Crystal, Case, Method, Result
gaseous TaO(OMe)⁺, "doublet, cation of: methoxooxotantalum", ωB97X-D3(BJ), center-to-ligand d_min(Ta–O) 1.678 Å; center-to-ligand d_max(Ta–O) 1.799 Å; θ(O–Ta–O) 104 degrees
gaseous Ta(O)H(OiPr)2⁺, "doublet, rearranged, cation of: hydridodiisopropoxooxotantalum", ωB97X-D3(BJ), shortest Ta–O distance 1.816 Å; shortest Ta–H distance 2.808 Å
gaseous TaO2Cl⁺, "doublet, cation of: chlorodioxotantalum", ωB97X-D3(BJ), center-to-ligand d_min(Ta–O) 1.686 Å; center-to-ligand d_max(Ta–O) 1.841 Å; distance between the tantalum and chlorine atoms 2.224 Å; Cl-Ta-O bond angle 108 degrees; θ(O–Ta–O) 97 degrees
gaseous TaO2(OH)⁻, "doublet, anion of: hydroxodioxotantalum", ωB97X-D3(BJ), center-to-ligand d_min(Ta–O) 1.773 Å; center-to-ligand d_max(Ta–O) 1.986 Å; smallest ∠(O–Ta–O) 114 degrees; largest ∠O–Ta–O 115 degrees